First-principles data

orthorhombic rubidium metaphosphate (RbPO3) (Cmc2_1, #36) by hybrid DFT (HSE06) -> calculated band gap 6.57 eV
NaMnO2 (Pnma) by r2SCAN+U+rVV10 -> calculated band gap 2.46 eV
monoclinic CaLi3N3V (C2/m, #12) by hybrid DFT (HSE06) -> calculated band gap 1.37 eV
triclinic ordered Cs2CdI1.5Br2.5 (P1, #1) by hybrid DFT (HSE06) -> calculated band gap 4.34 eV
tetragonal Be2CoGeTi (I4/mmm, #139) by DFT (r2SCAN) -> calculated band gap 0.00 eV
rhombohedral Br6CdHf (R-3, #148) by HSE06+D3 -> calculated band gap 3.26 eV
rhombohedral Ba2BiO6Sc (R-3, #148) by DFT-PBE -> calculated band gap 1.67 eV
patrónite (vanadium tetrasulfide) by r2SCAN+D4 -> calculated band gap 1.41 eV; vs experimental value: band gap 1.0 eV (approximate)
orthorhombic LaO4ScSr (Cmc2_1, #36) by DFT-PBE -> calculated band gap 3.72 eV
Be3H4F2 (P1) by DFT (r2SCAN) -> calculated band gap 5.67 eV
Hg5O4I2 (C2/m) by r2SCAN+D4 -> calculated band gap 1.51 eV
SnTa2WS6 (P6322) by hybrid DFT (HSE06) -> calculated band gap 0.92 eV
SeO2 (Pmc21) by hybrid DFT (HSE06) -> calculated band gap 4.84 eV
NiAs-type PtBi (P63/mmc) by DFT (r2SCAN) -> calculated band gap 0.00 eV; vs experimental value: band gap 0 eV (B8_1, a metal, no gap)
tetragonal As2BaFeTi (I-4m2, #119) by DFT (r2SCAN) -> calculated band gap 0.00 eV
triclinic Br7NaPSc (P-1, #2) by r2SCAN+rVV10 -> calculated band gap 3.11 eV
Ba2CoTaO6 (I4/mmm) by r2SCAN+U -> calculated band gap 1.50 eV
B4O5F2 (Pnma) by DD-r2SCANH -> calculated band gap 13.52 eV
HgAl2Se4 (Fd-3m) by hybrid DFT (HSE06) -> calculated band gap 1.44 eV
tetragonal BaLi2S4Sn (I-42m, #121) by DD-r2SCANH with spin-orbit coupling -> calculated band gap 4.33 eV; vs experimental value: band gap 3.07 eV (tetragonal)
rhombohedral Al2CaP2 (R-3m, #166) by hybrid DFT (HSE06) -> calculated band gap 0.80 eV
monoclinic FORh (P2_1/c, #14) by DD-r2SCANH with spin-orbit coupling -> calculated band gap 1.68 eV
Ba2CaC6O6N6 (R-3) by DFT (r2SCAN) -> calculated band gap 5.08 eV
orthorhombic MnMoN2 (Pca2_1, #29) by DFT (r2SCAN) -> calculated band gap 0.58 eV